Computed values

initially clean amorphous InGaZnO4 after adsorption of 0.9 HBr/nm², simulation cell with a 1.16 nm² cross-section parallel to the surface by r2SCAN+rVV10 (remark: from a provisional projection; one patch of a glass that a learned potential made) -> mean ICOHP of the intact back bonds to O before the modification (surface Zn bonded to 1 Br of the added atoms) -2.17 eV, mean ICOHP of the intact back bonds to O after the modification (surface Zn bonded to 1 Br of the added atoms) -1.75 eV